Calculated properties

Formula; Space group; System; Method; Remark; ⟨τ_ph-def⁻¹⟩ at 2 THz (mass difference only) [ns⁻¹]; ⟨τ_ph-def⁻¹⟩ at 3 THz (mass difference only) [ns⁻¹]; ⟨τ_ph-def⁻¹⟩ at 4 THz (mass difference only) [ns⁻¹]; ⟨τ_ph-def⁻¹⟩ at 6 THz (mass difference only) [ns⁻¹]; ⟨τ_ph-def⁻¹⟩ at 8 THz (mass difference only) [ns⁻¹]; ⟨τ_ph-def⁻¹⟩ at 12 THz (mass difference only) [ns⁻¹]
4H-SiC; P63mc; P on C's site, 4H polytype, quasi-cubic (k) C site, charge +1, no free-carrier scattering, 1e20 defects/cm³; r2SCAN + T-matrix and Boltzmann transport; this method missed its lab check on dopants that give free carriers; 0.033; 0.18; 0.65; 5.0; 26; 17